Compound  Theory  Surface energy γ [J/m²]  Chemical potential at which the surface clears [eV]  Mean surface stress [N/m]  Phase-boundary distance [eV]  seg. energy [eV]
As-containing Si(001) at +1.5% strain in equilibrium with a reservoir of Sb at Δμ = −0.3 eV  Ours   (r2SCAN)  0.593  -1.11  -0.0619  0.80  -0.888